Calculated properties

At the G0W0@ωB97X-D3(BJ)//ωB97X-D3(BJ) level, gaseous nOctSH (name: 1-octanethiol) shows an ionisation energy of occupied level 7, counted from the highest, degenerate levels grouped of 12.4 eV, an ionisation energy of occupied level 8, counted from the highest, degenerate levels grouped of 12.9 eV, an ionisation energy of occupied level 9, counted from the highest, degenerate levels grouped of 12.9 eV, an ionisation energy of occupied level 10, counted from the highest, degenerate levels grouped of 13.2 eV, an ionisation energy of occupied level 11, counted from the highest, degenerate levels grouped of 13.9 eV and an ionisation energy of occupied level 12, counted from the highest, degenerate levels grouped of 14.6 eV.
At the HSE level, Si-site C adjacent to a missing O atom in α-quartz silica in P3_221 (net spin moment: 1 μB for charge +1, 0 μB for charge 0, metastable defect configuration for charge 0) (remark: one charge is never the lowest (negative U)) shows a mass-weighted structural difference ΔQ = (Σ m_i ΔR_i²)^½ between charge states +1 and 0 of 10.58 amu^½ Å and a ΔR_max between charge states +1 and 0 of 1.14 Å.
According to HSE06 ΔSCF, an O atom (bonded to 3 Ga at 1.91 to 1.95 Å; 0.3 Å from the defect's centre; 1.4 Å into the GaN from the interface at the Ga face (0001) of GaN) at an N vacancy (charge -1; 1.3 Å into the GaN from the interface at the Ga face (0001) of GaN) in a stack of SiO2 on polar GaN surfaces (remark: atoms' shifts narrowly missed their lab check; one small model of the interface; atoms move off their sites) has a change in the same atom's O 1s binding energy on introducing the defect of 0.39 eV.
At the B3LYP-D4/C-PCM with 12 explicit outer waters level, [NbO(H2PO4)2(OH)(H2O)2] in aqueous solution (octahedral, singlet, ligand bound by 2 phosphoryl O, protonated at phosphoryl O ×4; ligand, in any protonation state: phosphate) shows an average Nb–O(phosphoryl) bond length of 1.999 Å, an average niobium–oxo bond length of 1.756 Å, an average Nb–OH bond length of 1.931 Å, an average Nb–OH₂ bond length of 2.265 Å, a H-bond count with outer waters (solute as donor) of 7 and a number of HOH···solute hydrogen bonds from the outer waters of 7.
According to r2SCAN on HSE06 geometries, Al-site C adjacent to Al-site Zn in alpha-alumina (charge +2, spin 1, about C1 symmetry, nucleus: Zn with 5 O at 1.92 to 2.12 Å, part of the defect, 1.96 Å from the atom with the most spin) has a N↑ − N↓ in the atom's Voronoi cell of 0.046 electrons.
At the r2SCAN+rVV10 level, the reaction O-H* + O-Mg(C5H5)* → (O)2Mg* + CpH (later ligand exchange; following O-H* + MgCp2 → O-Mg(C5H5)* + CpH; the grafted Mg is bonded to two O and one OH of the surface) on hydroxylated monoclinic HfO2(001), with 7.6 bridging OH per nm² (1.06 nm² cell) (remark: this method missed its lab check on barriers; the path ends above the lowest product, and the step's own rise may be far lower) shows an effective barrier with desorption included (largest climb from any state to a later one along the reaction path) of 2.50 eV.
At the G0W0@ωB97X-D3(BJ)//ωB97X-D3(BJ) level, gaseous BH(NH3) (name: amminehydridoboron) (remark: a ground state's spin is unsure) shows an ionisation energy of occupied level 1, counted from the highest, degenerate levels grouped of 6.6 eV, an ionisation energy of occupied level 2, counted from the highest, degenerate levels grouped of 12.7 eV, an ionisation energy of occupied level 3, counted from the highest, degenerate levels grouped of 17.5 eV and an ionisation energy of occupied level 4, counted from the highest, degenerate levels grouped of 19.2 eV.
At the ωB97M-V/SMD//B3LYP-D4 level, the aqueous ScCl2(H2O)-OSc(OH)2(H2O) + HF reaction (Sc–O cleavage, Sc2O3 cluster model) (3 additional explicit water molecules, 1 M etchant, pathway in which the metal first binds the incoming group) (remark: this method missed its lab check; includes the metal's uptake of water; the metal may hold too few waters; forms with a further bridge, which can be much lower, were left out) shows a free energy of the pre-reaction complex with respect to the isolated reactants at 25 °C of -102.0 kJ/mol, a free energy of the Sc–F bond-forming transition state TS1 relative to the isolated reactants at 25 °C of -79.9 kJ/mol, a relative free energy of the pre-cleavage intermediate carrying a new non-aqua ligand on the metal (25 °C, sum of isolated reactants set to zero) of -156.9 kJ/mol, a free energy of the second transition state (Sc–O bond breaking) relative to the isolated reactants at 25 °C of -99.7 kJ/mol and a relative free energy of the product complex (PC) at 25 °C, with the sum of the isolated reactants set to zero of -116.5 kJ/mol.
According to optB86b-vdW on r2SCAN geometries, vacancy-assisted Sc migration in TiB2 (titanium diboride) in P6/mmm (replacing titanium, with a titanium-site vacancy as its partner) (remark: not checked against measurements; activation energies built on it missed their lab check) has a barrier to migration parallel to the (001) plane of 5.93 eV, an upper-bound activation energy for migration in three dimensions of 9.26 eV and a highest saddle-point energy for solute jumps, relative to the most stable solute–vacancy pair of 5.17 eV.
At the DD-PBE0 on HSE06 geometries level, Al on Zr's site next to Cl on O's site in monoclinic ZrO2 in P21/c (charge -1, spin 1/2, on the O site with 3 Zr at a mean 2.09 Å, about C1 symmetry, nucleus: Zr with 7 O at 2.07 to 2.27 Å, 3.19 Å from the atom with the most spin) shows a N↑ − N↓ in the atom's Voronoi cell of 0.175 electrons.
According to PBEsol on r2SCAN geometries, amorphous Ta40W35Si25 with one W atom replaced by Au (site average) (remark: not checked against measurements; a learned potential made the glass; only 2 sites gave a value) has a substitution energy relative to bulk Au and bulk W of 0.23 eV.
According to HISS, interstitial N in HfZrO4 in Pc (net spin 0 μB at charge -1 and 1 μB at charge -2) (remark: one charge is never the lowest (negative U); the host also self-traps holes; such values missed their lab check) has an emission bandwidth at 0 K for hole capture by a center of charge -2 of 0.75 eV.
At the r²SCAN level, an In atom (bonded to 6 O; 3.32 Å from the defect) at an O vacancy with one H 2.8 Å away (charge -1; as H on metal; the missing O was bonded to 3 Ga; the metals nearest to the vacant site are Ga at 1.5 Å, Ga at 1.7 Å, Ga at 2.2 Å, Ga at 3.2 Å and Ga at 3.3 Å) in amorphous In-Ga-O with In:Ga = 1:5 (remark: such values missed their lab check, which had only other elements; a learned potential made the glass; metals trap two of the electrons, and in HSE06 such forms are almost never as stable as charge +1) shows an indium-115 quadrupolar coupling C_Q of -151 MHz and a quadrupolar asymmetry parameter η_Q of 0.65.
According to B3LYP-D4/C-PCM, the SiH2F-SiH3 + ClO⁻ reaction in water (Si–Si bond oxidation, silicon cluster model) (3 more waters included explicitly, 1 mol dm⁻³ etchant, oxidation proceeds stepwise) (remark: this method missed its lab check; rough, as its top isn't a saddle; only the oxidant's O transfer was searched, and its Cl transfer may be much faster) has a G(top) − G(bottom) at 25 °C for the two points that set the ωB97M-V barrier of 43.1 kJ/mol.
According to HSE, a V_As–2F complex near the Al2O3/As-terminated GaAs(001) interface (distance from interface 1 0.7 Å, within GaAs, upper (001) face ending in As and adjoining Al2O3) (remark: one site in one model) has a net magnetic moment (spin only) in charge state -1 of 0.00 Bohr magnetons.
At the HSE06-D3(BJ)//r2SCAN+rVV10 with a ωB97M-V cluster correction level, the reaction O-H* + WF6 → O-WF5* + HF (first ligand exchange) on β-Si3N4(0001) surface with 6.0 OH/nm² and 6.0 NH/nm² (in-plane supercell area of 1.50 nm²) (remark: not checked against measurements) shows an E_rxn (non-interacting reactants to non-interacting products) of -0.20 eV, a ΔE (separated reactants → adsorbed products, before desorption) of -0.32 eV and an energy cost of releasing the product molecule from the surface into the gas phase of 0.12 eV.
According to r²SCAN, an O atom (bonded to 2 Ga and 1 Zn; 3.76 Å from the defect) at an O vacancy holding one H (charge +1; as H on metal; the missing O was bonded to 3 Ga; nearest metals Ga at 1.8 Å, Ga at 2.1 Å, Ga at 2.9 Å, Ga at 3.1 Å and Ga at 3.7 Å) in amorphous Ga-Zn oxide (Ga:Zn = 5:1) (remark: not checked against measurements; a learned potential made the glass; includes a lasting rearrangement of the glass; without the cell's charged background, about 0.2 eV higher per unit of positive charge; with the core hole its sign may differ) has an O 1s BE shift (initial state only) vs. mean O BE of the defect-free film of -0.36 eV and a defect-induced initial-state shift in the O 1s binding energy of the same atom of -0.07 eV.
According to PBEsol on r2SCAN geometries, amorphous MoN with one Mo atom replaced by Zn (site average) (remark: not checked against measurements; a learned potential made the glass; other atoms move most in some hops; only 2 sites gave a value; sites were chosen for an easy hop of the host's atom) has a jump barrier into an adjacent molybdenum vacancy of 0.57 eV.
At the LAK on r2SCAN geometries level, an O atom (bonded to 1 In and 3 Zn at 1.93 to 2.20 Å) in amorphous In-Ga-Zn-O (In:Ga:Zn = 2:1:3) (quenched structure 7, no defects) (remark: such values missed their lab check; a learned potential made the glass) shows a C_Q (e²qQ/h) of ¹⁷O of -1.60 MHz.
At the DFT-LDA level, K-site-substituted KTaO3 in the perovskite structure (4 Na per 8 f.u.) (one quasi-random cell, stress-free, space group Pmmm, pseudocubic axes a ≤ b ≤ c, single domain at 0 K and fixed strain) (remark: the same calculation in r2SCAN+rVV10 missed its lab check; a very soft mode makes the permittivity uncertain along one axis; functionals give different space groups; the soft mode is very sensitive to the pseudopotentials) shows an average static permittivity ⟨ε_s⟩ of 324, a static dielectric constant along a of 560, a static dielectric constant along b of 220 and a static dielectric constant along c of 193.
At the DD-PBE0 on HSE06 geometries level, C-site B adjacent to C-site N in 3C-silicon carbide (3C polytype, charge +1, spin 1/2, about Cs symmetry, nucleus: C with 4 Si at 1.89 to 1.90 Å, 3.07 Å from the atom with the most spin, mean of 2 alike) shows a ¹³C isotropic hyperfine parameter a_iso of 15.2 MHz, a ¹³C anisotropic hyperfine parameter b (A∥ = a + 2b) of 8.77 MHz and a N↑ − N↓ in the atom's Voronoi cell of 0.081 electrons.
According to r2SCAN on HSE06 geometries, Al-site Sc adjacent to H at an interstitial site in 2H-aluminum nitride (charge 0, spin 1/2, about Cs symmetry, nucleus: Sc with 1 H at 2.03 Å and 4 N at 2.05 to 2.11 Å, part of the defect, 2.03 Å from the atom with the most spin) (remark: this charge is never the stable one) has a N↑ − N↓ in the atom's Voronoi cell of 0.023 electrons.
According to HSE, Ge on Si's site next to interstitial Si in diamond cubic Si in Fd-3m (net spin 0 μB at charge +2 and 1 μB at charge +1) (remark: one charge is never the lowest (negative U)) has a (+2/+1) double donor level above the valence band of 0.71 eV and a (+2/+1) double donor level below the conduction band of 0.43 eV.
At the HISS + one-dimensional multiphonon theory with HSE06 coupling level, In-site Ru in bixbyite indium oxide (6-fold O-coordinated In site, mean distance 2.18 Å, total magnetic moment 2 μB for q = +1 and 1 μB for q = 0) (remark: the carrier changes its orbital on the way; a real capture probably passes through an excited state; the host also self-traps holes; from an extrapolated curve; other routes probably dominate; such values missed their lab check badly, and real capture can be far faster) shows a hole trapping cross-section at 300 K, direct multiphonon mechanism, trap charge 0 before capture of 2.5e-24 cm².
According to r²SCAN, a Zn atom (bonded to 4 O; 3.18 Å from the defect) at an O vacancy (charge 0; the missing O was bonded to 1 In and 3 Zn; nearest metals Zn at 1.7 Å, Zn at 1.9 Å, Zn at 2.0 Å, In at 2.6 Å and Zn at 3.1 Å) in amorphous In-Zn-O with In:Zn = 1:5 (remark: not checked against measurements; a learned potential made the glass; it may ionize in a larger cell; with the core hole its sign may differ) has a Zn 1s BE shift (initial state only) vs. mean Zn BE of the defect-free film of -0.10 eV and a defect-induced initial-state shift in the Zn 1s binding energy of the same atom of -0.02 eV.
At the DFT-LDA level, HfO2 (polar orthorhombic Pca2₁) doped with Sc on 6.25% of the cation sublattice and charge-balanced by vacancies on 1.56% of O sites ((001) film, -2% biaxial strain, Hf30Sc2O63 SQS cell, homogeneous polarization switching via the tetragonal phase) (remark: the same calculation in r2SCAN+rVV10 missed its lab check; real films switch at far lower fields) shows a homogeneous-switching coercive field from the path's steepest slope, forward of 14.7 MV/cm and a homogeneous-switching coercive field from the path's steepest slope, backward of 14.3 MV/cm.
At the r2SCAN-D4//ωB97X-D3(BJ) level, the gas-phase ion-pair formation e⁻ + V(NMe2)3 → V(NMe2)2⁻ + NMe2⁺ (rearranged) + e⁻ (remark: not checked against measurements; a ground state's spin is unsure) shows a thermochemical threshold at 0 K of 8.72 eV.
At the LAK with a full core hole on r2SCAN geometries level, an O atom (neighbours Ga at 1.91 Å (which has 4 O), Zn at 2.02 Å (4 O), Zn at 2.15 Å (4 O), In at 2.18 Å (5 O); 2.38 Å from the defect) at an O vacancy (charge +2; the missing O was bonded to 1 In, 1 Ga and 2 Zn; nearest metals Ga at 2.1 Å, Zn at 2.4 Å, In at 2.6 Å, Zn at 2.8 Å and In at 3.1 Å) in amorphous In-Ga-Zn-O (In:Ga:Zn = 2:1:2) (broadened by 1 eV, energy scale aligned to the experimental peak of ZnO) (remark: not checked against measurements; a learned potential made the glass; includes a lasting rearrangement of the glass) shows an oxygen K-edge photoabsorption cross section at peak 1 of 4 of 1.04 Mb, a X-ray absorption cross-section σ at the 2nd of 4 O K-edge peaks of 0.45 Mb, a σ_abs at the 3rd of 4 O K-edge peaks of 0.44 Mb and a cross section at the 4th of 4 maxima in the O K-edge XANES of 0.43 Mb.
At the r2SCAN+rVV10 level, layered hexagonal (held flat) AlN with Zn on 8.33% of the cation sites and Zr on 8.33% of the cation sites (clamped to the wurtzite phase's (0001) plane at -3% biaxial strain, one quasi-random Al40Zn4Zr4N48 cell) (remark: not checked against measurements) shows a lattice parameter a of 3.070 Å and a c-axis lattice constant of 4.807 Å.
At the GGA-PBEsol level, Ni grain-boundary diffusion in the Σ = 11 (113)[1-10] symmetric tilt GB of FCC Rh (remark: the same calculation in r2SCAN missed its lab check) shows an energy of the segregated solute minus that at its most stable site in bulk Rh of -0.10 eV.
At the r2SCAN+rVV10 level, an I atom (bonded to H, and to Ti of the surface) of intact adsorbed HI on clean TiN(100) slab (coverage = 0.86/nm2) (remark: at best metastable, as a reacted form is lower) shows an I-H bond distance of 1.64 Å, a d(I–Ti_surf) of 3.25 Å and a height above the topmost non-hydrogen atom of the adsorbate-free surface of 2.9 Å.
At the r²SCAN level, CdTe (F-43m) with Cu replacing 6.25% of the Cd atoms (9.0×10²⁰ cm⁻³) (without spin-orbit coupling, r2SCAN+rVV10 cell size and shape kept as before doping, periodically spaced neutral dopants) (remark: the same calculation in HSE06 missed its lab check) shows an increase in the optical gap ΔE_g,opt of 0.200 eV.